Computed values

GeBiSbTe4 in R3m by rev-vdW-DF2 -> volume 31.8 Å³ per atom
Al2NP in R3m, No. 160, (11-20) surface, thickness t = 3.5 Å by PET-OMat-S (machine-learned potential) -> surface energy 0.40 J/m²
orthorhombic MgSiN2 in Pna21, neutral Mg interstitial, 32-atom cell by DFT (PBE) -> theoretical widest gap near the Fermi level 1.728 eV, theoretical gap between filled and empty levels 1.728 eV; vs experiment: undoped MgSiN2 (Pna21): band gap 5.6 eV (X-ray emission and absorption)
alpha-Ge3N4, carbon on the nitrogen site (C(N)) (site 4 of 4), substituted fraction x = 1/16 by DFT (PBEsol) -> net spin moment of the cell 1 μB, largest spin moment on one atom 0.251 μB
In3Al2AsSb4 in R3m, No. 160, (11-20) surface, thickness t = 4.4 Å by r2SCAN meta-GGA -> ionization energy 5.23 eV
InGa5Se6 in Cm, No. 8, ultrathin sheet, 2-layer slab by PET-OMat-S+D3(BJ) (machine-learned potential) -> cleavage energy 0.31 J/m²
TiMo5Co4Si6 in Amm2, No. 38 by SevenNet-l3i5 (machine-learned potential) -> shear modulus (Hill average) 62.21 GPa, Young's modulus (Hill average) 169.5 GPa, highest zone-centre vibration of the computed cell 490.1 cm⁻¹, energy of mixing from Ti3Co2Si3 and Mo3Co2Si3 in the Cmcm structure -4.305 meV/atom
Ba2ZrTiO6 in Fm-3m, No. 225, neutral missing zirconium atom (v(Zr)), relative to the pure elements, supercell of 40 atoms by DFT (PBE) -> formation energy 14.55 eV
IrAl, (110) film, about 11 Å thick by rev-vdW-DF2 -> work function 5.27 eV
Ga2Sc2P3N in I4/mmm, No. 139 by MACE-MPA-0 (machine-learned potential) -> bulk modulus 99 GPa
cubic InN, (110) surface, thickness t = 7.1 Å by HSEsol -> electron affinity 4.73 eV; vs experiment: InN (P63mc): electron affinity 5.8 eV (approximate value)
Hg3ZnSe2Te2 in Pm, No. 6 by DFT (PBEsol) -> theoretical band gap 0.00 eV
SnGeS4, sheet by HSE06@PBE -> ionization energy 6.55 eV
NaPdPb in Fmmm by r2SCAN meta-GGA -> theoretical band gap 0.00 eV
Sr2ZrTiO6 in I4/m, No. 87, (100) surface, thickness t = 5.6 Å by DFT (PBE) -> theoretical band gap 3.63 eV
TaRhTe2S2, sheet by r²SCAN+rVV10 (remark: doubtful: it includes the strain energy of another functional's geometry) -> formation energy -0.70 eV per atom